Calculated properties

GGA-PBEsol run on HgCdSTe in R3m (remark: without LO-TO splitting) finished: highest-frequency Γ mode without LO–TO splitting = 257 1/cm
r2SCAN+D3(BJ) run on C10H9NO2 in P21, at 2 GPa (remark: without LO-TO splitting) finished: highest-frequency Γ mode without LO–TO splitting = 3231 1/cm
GGA-PBEsol run on PdPt2Sb2 in R-3m (remark: without LO-TO splitting) finished: highest-frequency Γ mode without LO–TO splitting = 188 1/cm
HSE run on TiPt2Al in P4/mmm, -3% (001) biaxial strain (remark: without LO-TO splitting) finished: highest-frequency Γ mode without LO–TO splitting = 370 1/cm
SevenNet-l3i5 (machine-learned potential) run on ordered Hg0.8Zn0.2Se in R-3m (remark: without LO-TO splitting) finished: highest-frequency Γ mode without LO–TO splitting = 140 1/cm
PET-OMAD-S (machine-learned potential) run on CaLiSb2 in I4/mmm (remark: doubtful: it relaxed to a cell whose proportions differ from the given one's by over 8%; without LO-TO splitting) finished: highest-frequency Γ mode without LO–TO splitting = 346 1/cm
GGA-PBEsol run on Cu3GaTe4 in I-42m (remark: without LO-TO splitting) finished: highest-frequency Γ mode without LO–TO splitting = 199 1/cm
SevenNet-l3i5 (machine-learned potential) run on Zr2VCr2N5 in R3m (remark: without LO-TO splitting) finished: highest-frequency Γ mode without LO–TO splitting = 671 1/cm